Calculations on the intermediate in the aqueous cleavage of the Ga-P bond of Ga(OH)2(H2O)-PH2 (a cluster model of GaP) by water (6 further explicit waters, in pure water, hydrolysis; at this point: with the bond whole and no new group other than water on the metal) with B3LYP-D4/C-PCM yield a Ga–P distance to the leaving group of 2.426 angstrom. Calculations on the GaP model cluster Ga(OH)₂(H₂O)-PH₂ at the third transition state of its gallium–phosphorus bond cleavage by HF in aqueous medium (2 further explicit waters, etchant at 1 mol/L, a path on which the metal first binds the new group; at this point: Ga-P breaks) with B3LYP-D4/C-PCM yield a Ga–P distance to the leaving group of 3.126 angstrom and a magnitude of the imaginary vibrational frequency of 47 cm^-1.